Calculated properties

Within PBEsol, rock-salt MgO with 4 Ca for Mg in 16 formula units (one quasi-random cell, stress-free) (remark: not checked against measurements) is found to have an energy relative to 0.75 rock-salt MgO + 0.25 rock-salt CaO of 150.0 meV per formula unit.
substitutional F at the O site in a-InGaZnO with In:Ga:Zn = 1:3:6 (charge -1, as a fluoride ion, with two electrons trapped near it, with F bonded to Ga at 1.80 Å) was studied in r2SCAN (remark: a learned potential made the glass; in a larger cell the conduction band may take its electrons), where its highest harmonic frequency from a partial Hessian of the defect atoms only equals 510 cm⁻¹ and its Bader charge of that F equals -0.80 e.
the elementary step MoO2Cl2* + * → MoO2Cl* + Cl* on tetragonal MoSi2(112) with Si termination was studied in harmonic transition-state theory on optB88-vdW//rev-vdW-DF2 (remark: the same calculation in rev-vdW-DF2 missed its lab check on barriers; the surface itself rearranges), where its log10 k_b (s⁻¹ per site, unit coverages) at 300 °C equals 1.7.
the reaction Si2H6* → SiH3SiH2* + H* on Mo(110) precovered with 10.7 F per nm² (1.12 nm² cell) was studied in harmonic transition-state theory on rev-vdW-DF2 (remark: this method missed its lab check on clean surfaces' barriers; the layer has a lower arrangement that the search missed; any barrier to entering the layer is left out), where its log₁₀ of the reaction probability per gas-surface collision at 300 °C, without blocking by the layer equals -0.1.
Within r²SCAN+rVV10//rev-vdW-DF2, HI on I/Ru(0001) at an I precoverage of 5.9 atoms/nm² (surface cell area 1.02 nm²) (remark: the same calculation in rev-vdW-DF2 missed its lab check on clean surfaces; an adsorbed state may be short-lived) is found to have a change in adsorption energy relative to the clean surface (positive = weaker binding) of -0.01 eV.
a 5-atom Sb cluster on bare GaN(10-10) (lowest form found, unreacted with the surface) was studied in rev-vdW-DF2 (remark: the same calculation in r2SCAN+rVV10 missed its lab check; a larger cell may hold a lower, longer shape), where its energy gain per atom on clustering of isolated adatoms (positive if clustering is favorable) equals 1.02 eV, its energy to remove one atom from the cluster as an isolated adatom equals 1.13 eV, its mean adsorption energy per atom relative to free atoms (positive = exothermic) equals 3.46 eV and its ΔE of fission into supported clusters of size 3 and 2 equals 1.48 eV.
an isolated neutral K–Tl atom pair (lowest-lying state found, measured from the free-atom dissociation limit) was studied in scalar-relativistic ωB97M-V (remark: not checked against measurements; lacks spin-orbit coupling, which matters here), where its interaction energy at a separation of 2.8 Å equals 0.043 eV and its interaction energy at a separation of 3 Å equals -0.249 eV.
Within r2SCAN, an O atom (bonded to 2 In and 1 Ga at 1.85 to 2.17 Å) in amorphous indium gallium zinc oxide with an atomic ratio of In:Ga:Zn = 2:2:1 (quenched sample no. 7, free of defects) (remark: such values missed their lab check; a learned potential made the glass) is found to have a C_Q(¹⁷O) of 4.32 MHz and an asymmetry parameter of the nuclear quadrupole interaction of 0.66.
the gas-phase dissociative ionization e⁻ + TaOBr → TaBr + O⁺ + 2 e⁻ was studied in CCSD(T)//ωB97X-D3(BJ) (remark: not checked against measurements; a ground state's spin is unsure), where its 0 K thermochemical limit for the reaction equals 21.44 eV.
one Au atom adsorbed on free-standing monolayer h-BN with a six-atom (one-ring) hole whose 6 rim atoms are each capped by one H (at its adsorption site) was studied in r²SCAN+rVV10 (remark: this method missed its lab check), where its out-of-plane distance from the centre plane of the sheet equals 1.86 Å.
Ruddlesden-Popper-type Sr4Ti3O10 ((001) film clamped to the lattice of SrMoO3, space group Aea2, the ideal Ruddlesden-Popper cell's axes a ≤ b, single domain at 0 K and fixed strain) was studied in PBEsol (remark: the same calculation in r2SCAN+rVV10 missed its lab check; the cell is polar, so this may be a frozen ferroelectric's response), where its smallest principal value of the zero-frequency dielectric tensor equals 31.8, its intermediate principal static dielectric constant equals 76.7 and its largest principal static dielectric constant equals 122.
C3H7NO3 in an aqueous medium (singlet, protonated at alcohol O and amine N; ligand, in any protonation state: L-serinate) was studied in B3LYP-D4/C-PCM with no outer waters, where its highest harmonic frequency equals 3775 cm⁻¹.